r2SCAN molecular dynamics run on α-Al2O3(0001) originally bare, then O → 2 Cl substitution at 5.1 per nm², recoil ejection of AlCl from the surface, kick along the outward normal to the group fragment of 1 Al and 1 Cl as a whole with ligands that it shared with its neighbours, which has 2 Al-O, 2 Al-Cl and 1 Cl-Al bonds to the surface and whose Al lies 4.32 Å below the highest atom, 1.37 nm² cell at 0 K (remark: not checked against measurements; may be off, as the trajectory didn't conserve energy well) finished: estimated kinetic energy of outward center-of-mass motion of escaped AlCl3 for a recoil of 9.972 eV = 0.47 eV